Calculations on the RuF₅* + AlH₃* → AlH₃F* + RuF₄* step on the (110) surface of RuAl with mixed Al/Ru termination with rev-vdW-DF2 yield a breaking Ru-F bond distance at the TS of 2.17 Å, a length of the forming F-Al bond in the transition state of 2.41 Å, an imaginary frequency of the transition state (magnitude, rigid slab) of 49 1/cm and a net atomic Bader charges summed over the adsorbate in the transition state of -1.71 e.